First-principles data

compound  system  theory  remark  Hf 4f7/2 core-level binding energy (CLBE, from the surface's pre-adsorption vacuum level, aligned to one measured peak) [eV]
clean (001) face of HfO<sub>2</sub> in the monoclinic phase  surface Hf atom (bonded to 6 O, and to C of the adsorbate; 0.8 Å below the adsorbate-free surface's top heavy atom) beside reacted AlEt3 (split into C4H10Al (on Hf and O) and C2H5 (on Hf)), coverage 0.95 per nm²  r2SCAN ΔSCF on r2SCAN+rVV10 geometries  its lab check passed, but had no case like this; the surface is metastable, as it has a lower form; its calibration, in a metal, may not carry over; other products may be lower; less sure for a transition metal in a compound  22.13